DFT results

crystal  space group  system  method  remark  result
(010)-oriented Ba8Au2P surface  C2/m, No. 12  d_slab = 9.9 Å  HSE06 hybrid DFT  -  work function φ 2.23 eV
InAl2As2Sb  Cm, No. 8  -  DFT (PBEsol)  doubtful: it relaxed to a cell whose proportions differ from the given one's by over 8%  G_VRH 31.37 GPa; modulus of elasticity (Hill average) 80.17 GPa; Hill-averaged Poisson ratio 0.278; longitudinal wave speed c_L in a polycrystal 4.704 km/s; polycrystalline shear wave velocity 2.609 km/s; Debye temperature from elastic constants 290.4 K
(100)-oriented TiAu4 surface  I4/m, No. 87  d_slab = 6.5 Å  r2SCAN+SOC  -  work function φ 5.07 eV
Zr3Ti3N  P1, No. 1  -  PET-OMat-S (machine-learned potential)  -  bulk elastic modulus 107 GPa
BaIrNiSi2  I-4m2, No. 119  ruthenium atom occupying an iridium lattice site, 1 in every 5 substituted  r2SCAN meta-GGA  -  N(E) within ~0.4 eV of E_F 0.460 states/eV per atom
Ca3Au4  R-3, No. 148  -  HISS  -  N(E) within ~0.4 eV of E_F 0.331 states/eV per atom
Nb5Cr  Cmmm  (010) surface, 13.4 Å film  r2SCAN meta-GGA  -  N(E) within ~0.2 eV of E_F 1.146 states/eV per atom
(010)-oriented CsRbIn2O2 surface  Cm, No. 8  d_slab = 3.6 Å  r2SCAN+D3(BJ)-ATM  doubtful: the cells may differ in a second way, such as a distortion that only some of them made, so their differences needn't come from the stated change  calculated direct gap E_g,dir 2.041 eV
Ni12P5  P-1, No. 2  neutral phosphorus self-interstitial, cell size N_atoms = 34  DFT (PBEsol)  -  N(E) within ~0.4 eV of E_F 0.549 states/eV per atom
In4Se3S  Pmm2, No. 25  -  RS-DDH  -  calculated largest E_g near the Fermi energy 1.355 eV; calculated ε(lowest unoccupied) − ε(highest occupied) 1.355 eV
(001)-oriented Ti2GeO6 surface  P4_2/mnm, No. 136  d_slab = 4.4 Å  DFT (PBEsol)  -  surface energy 2.24 J m-2
SrNi2Zn3  P6/mmm, No. 191  iron atom occupying a nickel lattice site, 1 in every 12 substituted  r2SCAN meta-GGA  -  N(E) within ~0.4 eV of E_F 0.491 states/eV per atom; spin polarisation of the electronic states near the Fermi level -2.98 %; total magnetic moment per cell 2.198 μB; largest local spin magnetic moment μ_spin 2.864 μB
NbPd  P4/mmm  (110) surface, 7.9 Å film  DFT-LDA  -  work function φ 4.60 eV
Ni5AlAs  P4/mmm, No. 123  neutral nickel vacancy defect (10-fold site), 28-atom cell, chemical potentials of the pure elements  r2SCAN meta-GGA  -  defect formation energy 1.18 eV
(11-20)-oriented InAl3P2Sb2 surface  P3m1, No. 156  d_slab = 4.2 Å  HSE06 hybrid DFT  -  mean nearest-neighbour (NN) spacing 2.442 Å; extent of the slab's atomic coordinates along the surface normal 2.877 Å; shortest interatomic distance 2.296 Å
Ba8AuN2  C2/m, No. 12  -  r2SCAN meta-GGA  -  N(E) within ~0.4 eV of E_F 0.850 states/eV per atom
(100)-oriented Cs2SbOF5 surface  I4mm, No. 107  d_slab = 9.5 Å  HSE06 hybrid DFT  -  calculated electronic band gap 5.04 eV
2H-niobium ditelluride  -  -  HISS  -  N(E) within ~0.2 eV of E_F 0.764 states/eV per atom
CaSn2Bi2  Cmcm  (001) surface, 6.9 Å film  DFT (PBEsol)  -  mean nearest-neighbour (NN) spacing 3.186 Å; extent of the slab's atomic coordinates along the surface normal 4.835 Å; shortest interatomic distance 3.059 Å
Pd4Sn  Fdd2, No. 43  neutral palladium vacancy defect (13-fold site), cell size N_atoms = 30  r2SCAN meta-GGA  -  N(E) within ~0.4 eV of E_F 0.555 states/eV per atom
UB2O6  C2  sheet, 1 layer  r2SCAN+D3(BJ)  -  valence band maximum below the vacuum level 8.25 eV
(110)-oriented Sr3MgIn2 surface  P4/mmm, No. 123  d_slab = 11.5 Å  r2SCAN meta-GGA  -  work function φ 2.82 eV
Cd6Zn2SSe7  P3m1, No. 156  neutral antisite zinc on the cadmium sublattice (site 3 of 6), 48-atom cell, chemical potentials of the pure elements  r2SCAN+D3(BJ)-ATM  doubtful: it includes the strain energy of another functional's geometry  defect formation energy -0.11 eV
OsOF3  Cmcm  sheet, 2 layers  DFT-LDA  doubtful  N(E) within ~0.2 eV of E_F 0.151 states/eV per atom
NiAs-type AlAs  P63/mmc  Zn substituting for Al, 1 in 18  r2SCAN+SOC  -  N(E) within ~0.4 eV of E_F 0.229 states/eV per atom
(11-20)-oriented PdAuSnSb surface  P3m1, No. 156  d_slab = 6.3 Å  r2SCAN+SOC  -  work function φ 4.57 eV
(010)-oriented Ti2Se3 surface  P2_1/m, No. 11  d_slab = 5.3 Å  DFT (PBEsol)  -  surface energy 0.85 J m-2
Y3CuO6  P-1, No. 2  -  r2SCAN meta-GGA  -  mean atomic volume 12.9 Å³ per atom
(11-20)-oriented Ba2MgSn6 surface  P-3m1, No. 164  d_slab = 13.9 Å  r2SCAN+D3(BJ)-ATM  -  surface energy 0.64 J m-2
(110)-oriented YLuS3 surface  Cmcm, No. 63  d_slab = 10.7 Å  r2SCAN meta-GGA  -  calculated electronic band gap 1.19 eV
Fe3Co3PdNi9  Pm  neutral Ni vacancy (site 4 of 9), 32-atom cell  HSE06 hybrid DFT  -  N(E) within ~0.4 eV of E_F 0.270 states/eV per atom; spin polarisation of the electronic states near the Fermi level -27.34 %; total magnetic moment per cell 44.41 μB; largest local spin magnetic moment μ_spin 3.419 μB
BaCo2B2  I4/mmm  (101) surface, 13.7 Å film  DFT (PBEsol)  -  work function φ 3.95 eV